Simulation summary

| Compound | Space group | Theory | Result |
|---|---|---|---|
| MnTi2Se2S2 | C2/m, No. 12 | DFT (r2SCAN) | shear modulus μ 41.0 GPa; modulus of elasticity in tension 101 GPa; Poisson's ratio 0.23; crystallographic density Dx 4.56 g/cm³; bulk modulus (K) 62.8 GPa; universal anisotropy index A^U 0.20 |
| KYCdTe3 | Cmcm, No. 63 | r²SCAN+rVV10 | ⟨q_Bader⟩(K) 0.82 e; ⟨q_Bader⟩(Y) 1.88 e; ⟨q_Bader⟩(Cd) 0.45 e; ⟨q_Bader⟩(Te) -1.05 e |
| MgMn2(PO4)2 | P-1, No. 2 | r²SCAN+U | P–O nearest-neighbor distance 1.54 Å; Mg–O nearest-neighbor distance 1.99 Å; Mn–O nearest-neighbor distance 2.10 Å |
| V2Co9Ga | P4/mmm | DFT (r2SCAN) | 11 component of the elastic stiffness tensor in Voigt notation 262 GPa; 12 component of the elastic stiffness tensor in Voigt notation 151 GPa; 13 component of the elastic stiffness tensor in Voigt notation 197 GPa; 33 component of the elastic stiffness tensor in Voigt notation 256 GPa; 44 component of the elastic stiffness tensor in Voigt notation 160 GPa; 66 component of the elastic stiffness tensor in Voigt notation 149 GPa |